fluorinated α-Al2O3(0001) with 15.3×10¹⁴ F/cm², ligand transfer F* + HI → I* + HF, which hands I to a top Al atom (originally bonded to 3 O and 3 F), lateral cell area of 1.37 nm² | RPBE//r²SCAN+rVV10 (remark: r2SCAN+rVV10 missed its lab check on barriers; a lower path may exist) | E(TS) − E(adsorbed state) 3.84 eV | transition-state energy relative to the separated reactants 3.91 eV | reverse barrier from an intermediate 1.84 eV | overall barrier including desorption (largest rise from any state to a later one) 3.91 eV
tetragonal (P42/nmc) ZrO2:Ba with Ba at a cation-site fraction of 3.12% and compensating V_O at an O-site fraction of 1.56%, 0% biaxial strain relative to the polar phase's (111) plane, lowest-energy orientation for this phase, one Zr31BaO63 SQS cell | GGA-PBEsol (remark: not checked against measurements) | direction-averaged optical permittivity 5.52
Mo(CO)3* dissociation into Mo(CO)2* and CO* on Mo(110) | harmonic transition-state theory on optB88-vdW//rev-vdW-DF2 (remark: the same calculation in rev-vdW-DF2 missed its lab check on barriers) | log₁₀ of the forward rate constant k_f (s⁻¹) at 200 °C 9.2 | log₁₀ of the forward rate constant k_f (s⁻¹) at 300 °C 9.9 | log₁₀ of the forward rate constant k_f (s⁻¹) at 400 °C 10.4 | log10(k_rev/s⁻¹) at 300 °C, per site at unit coverages 12.4
SiO2(101) surface (α-cristobalite) bearing 4.9 OH/nm² as single silanols, reaction O-SiMe3* + InMe3 → O-InMe2* + SiMe4 (inhibitor's displacement; following O-H* + SiMe3(NMe2) → O-SiMe3* + HNMe2; the grafted Si is bonded to one O of the surface), 1.63 nm² slab cell | HSE06-D3(BJ)//r²SCAN+rVV10 (remark: not checked against measurements) | barrier height referenced to the adsorbed state 2.30 eV | transition-state energy relative to the separated reactants 1.31 eV | reverse reaction barrier relative to the adsorbed product state 2.02 eV | overall energy barrier including desorption (largest rise from any state to a later one) 2.30 eV
an extra N atom in amorphous W2N, mean over cells, without zero-point energy | RPBE on rescaled r²SCAN geometries (remark: not checked against measurements; the glass itself settled at a site, which makes this unsure; a learned potential made the glass) | ΔE_sol per atom from N2(g) at the lowest-energy site -0.88 eV
cubic Ni3Si (space group Pm-3m), H bound to the Ni vacancy, nearest neighbors of H: 5 Ni | r²SCAN | net Bader charge of hydrogen -0.19 e | H Bader volume 3.2 Å^3
hydrogen-terminated germanium (111) with one Ge-H bond per top-layer atom, etch step (*Ge)3GeF + F2(g) → (*Ge)2GeF2 + *GeF (F2 breaking the Ge-Ge back bond), periodic slab with a lateral area of 1.25 nm² | r²SCAN+rVV10 | ΔZPE_rxn (separated reactants → product) 0.05 eV
aqueous [NiF4(H2O)2]²⁻, distorted octahedral, triplet | ωB97M-V/SMD//B3LYP-D4 with no outer waters (remark: a species may have a lower form) | IAO charge on Ni 1.44 e | mean q_IAO per F ligand -0.85 e | ⟨q_IAO⟩ of the H₂O ligands -0.02 e | maximum hydrogen IAO charge 0.412 e | spin population on Ni 1.80
Si dangling bond (backed by three Si) with added H near the interface of SiO2 on Si(001) (model 3), in the silicon, 0.9 Å away from interface 2 | HISS (remark: one site in one model; a lower structure may be missing; the same calculation in HSE06 missed its lab check) | binding energy of H relative to a free H atom (positive if bound), charge state 0 before and after binding 3.43 eV | H detachment energy to a free atom (electron chemical potential at the Si valence band top, positive if bound) 3.43 eV | binding energy referenced to a single H atom in vacuum (Fermi level midway between the Si VBM and CBM, positive for exothermic binding) 3.43 eV | binding energy E_b with respect to a free H atom (E_F at the Si CBM, E_b > 0 if bound) 3.30 eV
a free-standing (100) film of 6 cation layers cut from antipolar orthorhombic (Pbca) HfO2, indexed on a 10.0 × 5.2 × 5.0 Å cell, with 2 × (O added as a peroxide) on each face per 26 Å² cell | r²SCAN+rVV10 (remark: not checked against measurements) | E_surf (mean of both faces, relative to the crystal and free O2 at 0 K) 2.42 J m-2 | E_form from bulk monoclinic P21/c and free molecular O2 at 0 K 686.3 meV per cation | polymorph energy of the bulk from which the slab was cut, measured from the monoclinic (P21/c) bulk 24.0 meV per cation | energy change on O2 uptake by the bare film to form peroxide, per oxygen atom added (negative if favored) 0.042 eV | absolute vacuum-level difference between the two surfaces 1.33 eV | IP − IP_bare (each from the bulk valence band edge and averaged over both faces) 1.07 eV
initially bare Si(100), with buckled dimers (p(2×2)), then modified (added HCl: 0.8 per nm²), recoil ejection of SiCl from the surface, kick along the outward normal to the group SiCl as a whole, which has 3 Si-Si bonds to the surface and whose Si lies 1.94 Å below the highest atom, 1.18 nm² cell at 0 K, one trajectory after a recoil of 9.184 eV | r²SCAN molecular dynamics | magnetisation integrated within the SiCl group's atomic spheres at t = 9.86 fs 0.00 μB | magnetisation integrated within the SiCl group's atomic spheres at t = 20.52 fs 0.00 μB | magnetisation integrated within the SiCl group's atomic spheres at t = 34.27 fs 0.00 μB | magnetisation integrated within the SiCl group's atomic spheres at t = 49.62 fs 0.18 μB | magnetisation integrated within the SiCl group's atomic spheres at t = 69.42 fs 0.01 μB | magnetisation integrated within the SiCl group's atomic spheres at t = 93.62 fs 0.15 μB
a 5-atom Al cluster on monolayer 1T-PtSe2 | r²SCAN+rVV10 (remark: this method missed its lab check; reactions weren't searched for, so a lower one may exist) | energy of the surface-bond-breaking configuration relative to the lowest-energy intact configuration -6.34 eV
the aqueous cleavage of the Si-N bond of Si(NHSiH3)2(NH2)-NHSiH3 (a cluster model of silicon nitride) by HF2⁻, 3 further explicit waters, etchant at 1 mol/L, associative path | ωB97M-V/C-PCM//B3LYP-D4 (remark: this method missed its lab check; the change with temperature is unreliable; probably overstates the barrier, as another protonated group would leave first; ωB97M-V's Si-N barriers are far below those from measured etch rates) | log10 of the reaction rate per bond in 1/s from the Eyring equation at 80 °C with 1 M etchant 1.6
indium gallium oxide (amorphous, 1 In per 1 Ga), O atom (neighbours Ga at 1.93 Å (which has 3 O), Ga at 1.93 Å (6 O), In at 2.19 Å (6 O); 3.29 Å from the defect) at an O vacancy holding one H (charge -1; as H on metal; the missing O was bonded to 3 In and 1 Ga; nearest metals Ga at 1.7 Å, In at 1.8 Å, In at 2.5 Å, Ga at 3.6 Å and Ga at 3.7 Å) | LAK on r²SCAN geometries (remark: such values missed their lab check; a learned potential made the glass; metals trap two of the electrons, and in HSE06 such forms are almost never as stable as charge +1) | electric quadrupole coupling constant C_Q of the O-17 nucleus -2.17 MHz | η_Q 0.81
a Si dangling bond (backed by two N and one O) near the interface of Si4O5N2 on Si(001), 1.9 Å into the amorphous Si4O5N2 from interface 1, total charge 0, reaction: Si-H + H2O → Si-OH + H2 | HSE (remark: one path at one site in one model; not checked against measurements) | E_a (forward) 1.91 eV | energy of the transition state relative to the final state 2.43 eV | reaction energy (negative = exothermic) -0.52 eV
peroxide defect formed by hole self-trapping (charge state +2) in amorphous In-Ga-Zn-O (In:Ga:Zn = 4:2:3), within a few Å of an O site at the valence band maximum, originally coordinated to three In (2.10, 2.11, 2.17 Å) and one Zn (2.34 Å) | DD-PBE0 (remark: a learned potential made the glass; not checked against measurements, and a related check on crystals missed; a single hole may be bound too weakly; one site in one model) | effective electron–electron correlation energy U -0.47 eV